First-principles data

gas-phase electron-impact dissociative ionization e + Zr(NH₂)₄ → Zr(NH₂)₃⁺ + NH₂ + 2e; CCSD(T)//ωB97X-D3(BJ) (remark: not checked against measurements); Eth (thermochemical, 0 K): 10.07 eV
gas-phase dissociative electron attachment e⁻ + SbHMe → SbMe + H⁻; PBE0-D3(BJ)//ωB97X-D3(BJ) (remark: not checked against measurements); Eth (thermochemical, 0 K): 1.97 eV
gas-phase DEA reaction Sc(SiH₃)Cl₂ + e⁻ → Sc(SiH₃)Cl + Cl⁻; B2GP-PLYP-D3(BJ)//ωB97X-D3(BJ) (remark: not checked against measurements); Eth (thermochemical, 0 K): 1.81 eV
the gas-phase ion-pair formation e⁻ + Pd(PMe3) → Pd⁻ + PMe3⁺ + e⁻; PBE0-D3(BJ)//ωB97X-D3(BJ) (remark: not checked against measurements); Eth (thermochemical, 0 K): 9.11 eV
the gas-phase dissociative ionization e⁻ + SiO(OH)2 → Si(OH)2⁺ + O + 2 e⁻; PBE0-D3(BJ)//ωB97X-D3(BJ) (remark: not checked against measurements); Eth (thermochemical, 0 K): 14.55 eV
the gas-phase dissociative electron attachment e⁻ + RuOCl3 → RuCl3 + O⁻; PBE0-D3(BJ)//ωB97X-D3(BJ) (remark: not checked against measurements); Eth (thermochemical, 0 K): 2.64 eV
the gas-phase dissociative ionization e⁻ + TiHF3 → TiHF2⁺ + F + 2 e⁻; B2GP-PLYP-D3(BJ)//ωB97X-D3(BJ) (remark: not checked against measurements); Eth (thermochemical, 0 K): 14.93 eV
gas-phase dissociative electron attachment e⁻ + WCp → W + Cp⁻; B2GP-PLYP-D3(BJ)//ωB97X-D3(BJ) (remark: not checked against measurements; a ground state's spin is unsure; a structure keeps a stray imaginary mode); Eth (thermochemical, 0 K): 1.95 eV
gas-phase ion-pair formation e⁻ + OtBu → tBu⁺ + O⁻ + e⁻, parent molecule: tert-butoxyl radical; CCSD(T)//ωB97X-D3(BJ) (remark: not checked against measurements); Eth (thermochemical, 0 K): 9.31 eV
gas-phase dissociative electron attachment e⁻ + ZrCpMe → ZrCp⁻ + CH3; CCSD(T)//ωB97X-D3(BJ) (remark: not checked against measurements); Eth (thermochemical, 0 K): 2.27 eV
the gas-phase dissociative electron attachment e⁻ + V(OMe)2 → V(OMe) + OCH3⁻; ωB97M-V//ωB97X-D3(BJ) (remark: not checked against measurements); Eth (thermochemical, 0 K): 3.26 eV
gas-phase dissociative attachment (e + ZrCl(NH₂) → NH₂⁻ + ZrCl); B2GP-PLYP-D3(BJ)//ωB97X-D3(BJ) (remark: not checked against measurements; a ground state's spin is unsure); Eth (thermochemical, 0 K): 3.89 eV